Simulation summary

| Crystal | Symmetry | System | Method | Remark | ²⁹Si isotropic hyperfine coupling constant [MHz] | A$_{dip}$(²⁹Si) (A∥ = A$_{iso}$ + 2A_dip) [MHz] |
|---|---|---|---|---|---|---|
| diamond cubic Si | Fd$\bar{3}$m, No. 227 | molybdenum substitutional (Mo$_{Si}$), charge -1, spin 1/2, about D2d symmetry, nucleus: Si with 4 Si at 2.35 to 2.36 Å, 7.71 Å from the atom with the most spin, mean of 4 alike | HSE06 | the isotropic part lacks core polarization | -1.59 | -0.10 |